Computed values

| Compound | Case | Theory | Remark | P–Ge bond length of the newly formed bond in the product [Å] | Cl–Si bond length of the newly formed bond in the product [Å] |
|---|---|---|---|---|---|
| 2×1 reconstruction of the Si₀.₅Ge₀.₅ (100) surface terminated with one chlorine per dimerized atom | reaction PCl3 → PCl2* + Cl* (opening one of the surface's Si-Ge bonds), slab cell with a surface area of 1.22 nm² | r²SCAN+rVV10 | one random arrangement of the alloy | 2.46 | 2.07 |